{"formula": "SnGe2Se2Te", "sg": "#36", "case": "(110) surface, d_slab = 11.4 Å", "xc": "HSE", "calculated VBM–CBM gap [eV]": 1.23}
{"formula": "ICl", "sg": "#8", "case": "neutral Cl vacancy (1-fold site), supercell of 32 atoms, under iodine-rich conditions", "xc": "rVV10", "defect formation enthalpy ΔHf [eV]": 0.08}
{"formula": "ordered Sc0.5In0.25Al0.25N", "sg": "#25", "case": "C dopant on a N site (site 1 of 8), 6.25% C doping", "xc": "Hartree-Fock", "remark": "doubtful: a hybrid seldom loses a moment, so this one has probably kept a false state from its start", "cell spin magnetic moment [μ_B]": 0.000, "max. atomic spin moment ms [μ_B]": 0.001}
{"formula": "BiSnSe3", "sg": "#11", "case": "(010) surface, d_slab = 6.0 Å", "xc": "r²SCAN", "electron work function [eV]": 5.03}
{"formula": "BiAuKRb", "sg": "#40", "case": "Sn dopant on a Bi site, 1 out of 8", "xc": "GGA-PBEsol", "calculated max. energy gap near EF [eV]": 0.468, "calculated gap between the highest occupied and lowest unoccupied levels [eV]": 0.000}
{"formula": "SnCu3", "sg": "#221", "case": "(111) surface, d_slab = 4.4 Å", "xc": "LDA", "remark": "doubtful: it includes the strain energy of another functional's geometry", "surface energy γ [J/m^2]": 1.10}
{"formula": "CaIr2B2", "case": "(010) film, about 9 Å thick, with Sr for the outermost Ca", "xc": "HSE12s", "calculated VBM–CBM gap [eV]": 0.00}
{"formula": "Al2CuPt2Ti", "sg": "#10", "case": "neutral Ti antisite on the Pt site (13-fold site), vs. pure elements, 36 atoms/cell", "xc": "GGA-PBEsol", "defect formation enthalpy ΔHf [eV]": 0.72}
{"formula": "Ag3Cu4", "sg": "R3", "case": "Fe substituting for Cu (site 1 of 2), 1 in 16", "xc": "r²SCAN", "substitution energy [eV]": 0.76}
{"formula": "Sc3GeTe2", "sg": "#15", "case": "Sb dopant on a Ge site, 1 out of 6", "xc": "r²SCAN", "DOS within ~0.4 eV of EF [states/eV per atom]": 0.434}
{"formula": "NpOSe", "sg": "#129", "case": "(100) surface, d_slab = 3.8 Å", "xc": "PBEsol+SOC", "surface energy γ [J/m^2]": 0.60}
{"formula": "RuU2C2", "sg": "#139", "case": "(001) surface, d_slab = 12.3 Å", "xc": "LDA", "remark": "doubtful", "total magnetic moment per atom [μB per atom]": 0.19}
{"formula": "HgMnCa4O6", "sg": "#12", "xc": "GGA-PBEsol", "total magnetic moment per atom [μB per atom]": 0.41}
{"formula": "GaCuY2", "sg": "#225", "case": "(110) surface, d_slab = 12.3 Å", "xc": "r²SCAN", "electron work function [eV]": 3.55}
{"formula": "Zn2Rh5Ti", "sg": "#139", "case": "neutral Rh vacancy (next to 8 Rh and 4 Ti), 32-site supercell", "xc": "HSE12s", "DOS within ~0.4 eV of EF [states/eV per atom]": 0.469}
{"formula": "InTi3", "sg": "#225", "xc": "r²SCAN", "DOS within ~0.4 eV of EF [states/eV per atom]": 0.870, "spin polarization around the Fermi energy [%]": -22.17, "max. atomic spin moment ms [μ_B]": 1.603}
{"formula": "In2ZnBa5", "sg": "#55", "case": "(010) surface, d_slab = 21.2 Å", "xc": "GGA-PBEsol", "surface energy γ [J/m^2]": 0.36}
{"formula": "Pt2AuCu5", "sg": "I4/mmm", "xc": "EAM (force field)", "Voigt–Reuss–Hill shear modulus [GPa]": 38.33, "E_VRH [GPa]": 105.7, "second-order elastic constant C11 [GPa]": 222.4, "second-order elastic constant C12 [GPa]": 90.87, "second-order elastic constant C13 [GPa]": 132.7, "second-order elastic constant C33 [GPa]": 155.5}
{"formula": "Al2CuNi3Hf2", "sg": "#156", "xc": "HISS", "DOS within ~0.4 eV of EF [states/eV per atom]": 0.297}
{"formula": "SnAg2MgTe2Se2", "sg": "#42", "xc": "HSE12s", "calculated VBM–CBM gap [eV]": 0.74}
{"formula": "ZrSnS3Se", "sg": "Pmn21", "case": "sheet, 1 layer", "xc": "LDA", "remark": "doubtful", "IP [eV]": 6.48}
{"formula": "SnCuPd", "sg": "#139", "case": "neutral Cu antisite on the Sn site, 30-site supercell", "xc": "HSE12s", "DOS within ~0.4 eV of EF [states/eV per atom]": 0.311}
{"formula": "Al3Ga4N5P2", "sg": "#8", "case": "Ge dopant on a Ga site (site 3 of 4), 1 out of 8", "xc": "HSE", "substitution energy [eV]": 2.24}
{"formula": "ordered LaAs0.5Sb0.5", "sg": "#166", "case": "P dopant on an As site, 1 out of 7", "xc": "HSE", "remark": "doubtful: the average over energy may be far from the value at the Fermi level itself, and can even change the other way", "DOS within ~0.4 eV of EF [states/eV per atom]": 0.087}